TbCo9Si2 in I41/amd; DFT (r2SCAN); mass density: 8.45 g cm⁻³; decomposition energy ΔEd (compound minus competing phases): 98 meV atom⁻¹; density of states at the Fermi energy: 0.72 per eV per atom
L11 PtCu in R-3m; r2SCAN+rVV10; mass density: 15.96 g cm⁻³; decomposition energy ΔEd (compound minus competing phases): -23 meV atom⁻¹; cohesive energy per atom: 5.30 eV/atom; density of states at the Fermi energy: 0.38 per eV per atom; vs experimental value: PtCu (rhombohedral mineral, R-3m): density = 15.63 g/cm³ (calculated from X-ray cell)
Cu4GeS4 in P21/c; DFT (r2SCAN); mass density: 4.83 g cm⁻³; decomposition energy ΔEd (compound minus competing phases): 55 meV atom⁻¹; cohesive energy per atom: 3.80 eV/atom; vs experimental value: density = 4.789 g/cm³ (single crystal, calculated from X-ray cell)
HgGeN2 in Pna21; DFT (r2SCAN); mass density: 9.25 g cm⁻³; decomposition energy ΔEd (compound minus competing phases): 382 meV atom⁻¹; cohesive energy per atom: 3.20 eV/atom
MgGa2O4 in P4122; DFT (r2SCAN); mass density: 5.35 g cm⁻³; decomposition energy ΔEd (compound minus competing phases): -53 meV atom⁻¹; cohesive energy per atom: 5.07 eV/atom; vs experimental value: MgGa2O4 (spinel, Fd-3m): density = 5.317 g/cm³ (single crystal, X-ray density)
orthorhombic CaHfO3; r2SCAN+rVV10; mass density: 7.03 g cm⁻³; decomposition energy ΔEd (compound minus competing phases): -38 meV atom⁻¹; cohesive energy per atom: 7.20 eV/atom
V2Si2O7 in Fd-3m; DFT (r2SCAN); mass density: 4.74 g cm⁻³; decomposition energy ΔEd (compound minus competing phases): 87 meV atom⁻¹; cohesive energy per atom: 6.27 eV/atom
orthorhombic perovskite NdGaO3; r2SCANh; mass density: 7.58 g cm⁻³; decomposition energy ΔEd (compound minus competing phases): -2 meV atom⁻¹; vs experimental value: density = 7.561 g/cm³ (perovskite, from unit-cell volume)
PtGeS in Pca21; r2SCAN+rVV10; mass density: 9.79 g cm⁻³; decomposition energy ΔEd (compound minus competing phases): -232 meV atom⁻¹; cohesive energy per atom: 5.11 eV/atom
Ba3NiO4 in R3c; DFT (r2SCAN); mass density: 6.01 g cm⁻³; decomposition energy ΔEd (compound minus competing phases): 38 meV atom⁻¹; cohesive energy per atom: 5.14 eV/atom
NiVTe2 in Pmna; r2SCAN+rVV10; mass density: 6.92 g cm⁻³; decomposition energy ΔEd (compound minus competing phases): 13 meV atom⁻¹; cohesive energy per atom: 4.12 eV/atom; density of states at the Fermi energy: 0.20 per eV per atom
natroxalate (Na2C2O4); r2SCAN+rVV10; mass density: 2.45 g cm⁻³; decomposition energy ΔEd (compound minus competing phases): 23 meV atom⁻¹; cohesive energy per atom: 5.31 eV/atom
AgReF6 in R-3; DFT (r2SCAN); mass density: 5.49 g cm⁻³; decomposition energy ΔEd (compound minus competing phases): -21 meV atom⁻¹; cohesive energy per atom: 4.05 eV/atom
orthorhombic Ca2Ge; DFT (r2SCAN); mass density: 3.04 g cm⁻³; decomposition energy ΔEd (compound minus competing phases): -74 meV atom⁻¹; cohesive energy per atom: 3.41 eV/atom
Cu2NiTeO6 in Ibca; r2SCAN+U; mass density: 6.24 g cm⁻³; decomposition energy ΔEd (compound minus competing phases): 12 meV atom⁻¹
kesterite-type Cu2ZnSnSe4; r2SCAN+rVV10; mass density: 5.72 g cm⁻³; decomposition energy ΔEd (compound minus competing phases): 8 meV atom⁻¹; cohesive energy per atom: 3.49 eV/atom; vs experimental value: density = 5.67 g/cm³
LiSn in Fd-3m; r2SCAN+rVV10; mass density: 4.58 g cm⁻³; decomposition energy ΔEd (compound minus competing phases): 189 meV atom⁻¹; cohesive energy per atom: 2.70 eV/atom; density of states at the Fermi energy: 0.30 per eV per atom
K3Ta12O31 in Pm; DFT (r2SCAN); mass density: 7.68 g cm⁻³; decomposition energy ΔEd (compound minus competing phases): 78 meV atom⁻¹; cohesive energy per atom: 7.01 eV/atom; density of states at the Fermi energy: 0.01 per eV per atom
Zr3Al3C in Fd-3m; DFT (r2SCAN); mass density: 5.12 g cm⁻³; decomposition energy ΔEd (compound minus competing phases): 79 meV atom⁻¹; cohesive energy per atom: 5.70 eV/atom; density of states at the Fermi energy: 0.76 per eV per atom
ordered RuSe0.5S1.5 in P21; r2SCAN+rVV10; mass density: 6.75 g cm⁻³; decomposition energy ΔEd (compound minus competing phases): 25 meV atom⁻¹; cohesive energy per atom: 4.89 eV/atom
MgAuIn in F-43m; DFT (r2SCAN); mass density: 8.33 g cm⁻³; decomposition energy ΔEd (compound minus competing phases): -37 meV atom⁻¹; cohesive energy per atom: 2.97 eV/atom; density of states at the Fermi energy: 0.38 per eV per atom
LaIrPdGe2 in P4/nmm; DFT (r2SCAN); mass density: 10.10 g cm⁻³; decomposition energy ΔEd (compound minus competing phases): -12 meV atom⁻¹; cohesive energy per atom: 5.47 eV/atom; density of states at the Fermi energy: 0.55 per eV per atom
TaS in P-6m2; DFT (r2SCAN); mass density: 11.53 g cm⁻³; decomposition energy ΔEd (compound minus competing phases): 247 meV atom⁻¹; cohesive energy per atom: 6.26 eV/atom; density of states at the Fermi energy: 0.58 per eV per atom; vs experimental value: TaS (phase not stated): density = 9.2 g/cm³
Sc3N2S in P63/mmc; r2SCAN+rVV10; mass density: 4.08 g cm⁻³; decomposition energy ΔEd (compound minus competing phases): 20 meV atom⁻¹; cohesive energy per atom: 6.42 eV/atom; density of states at the Fermi energy: 0.21 per eV per atom
Ba2CuS3 in Cmcm; DFT (r2SCAN); mass density: 4.33 g cm⁻³; decomposition energy ΔEd (compound minus competing phases): 108 meV atom⁻¹; cohesive energy per atom: 4.42 eV/atom; density of states at the Fermi energy: 0.34 per eV per atom
SrPd3P2 in C2/m; DFT (r2SCAN); mass density: 7.44 g cm⁻³; decomposition energy ΔEd (compound minus competing phases): 32 meV atom⁻¹; cohesive energy per atom: 4.30 eV/atom; density of states at the Fermi energy: 0.43 per eV per atom
BaAuP in P63/mmc; DFT (r2SCAN); mass density: 7.84 g cm⁻³; decomposition energy ΔEd (compound minus competing phases): -71 meV atom⁻¹; cohesive energy per atom: 3.98 eV/atom; density of states at the Fermi energy: 0.07 per eV per atom
Sc7In3 in Immm; r2SCAN+rVV10; mass density: 4.77 g cm⁻³; decomposition energy ΔEd (compound minus competing phases): 15 meV atom⁻¹; cohesive energy per atom: 4.18 eV/atom; density of states at the Fermi energy: 0.57 per eV per atom
Mn2Fe3Al4 in I4/mmm; DFT (r2SCAN); mass density: 5.50 g cm⁻³; decomposition energy ΔEd (compound minus competing phases): 55 meV atom⁻¹; cohesive energy per atom: 4.10 eV/atom; density of states at the Fermi energy: 0.53 per eV per atom
Y3TiN4 in Cmmm; DFT (r2SCAN); mass density: 5.84 g cm⁻³; decomposition energy ΔEd (compound minus competing phases): 126 meV atom⁻¹; cohesive energy per atom: 6.35 eV/atom; density of states at the Fermi energy: 0.19 per eV per atom
CsErTe2 in P63/mmc; HSEsol; mass density: 6.18 g cm⁻³; decomposition energy ΔEd (compound minus competing phases): -76 meV atom⁻¹
AgGeAs in C2; r2SCAN+rVV10; mass density: 6.61 g cm⁻³; decomposition energy ΔEd (compound minus competing phases): 197 meV atom⁻¹; cohesive energy per atom: 3.27 eV/atom; density of states at the Fermi energy: 0.10 per eV per atom